First-principles data

Task: estimate the ωB97M-V//ωB97X-D3(BJ) result for the dissociation of gas-phase SO2F2⁺ into SO2F⁺ and F (remark: not checked against measurements).
Answer: dissociation energy at 0 K 2.28 eV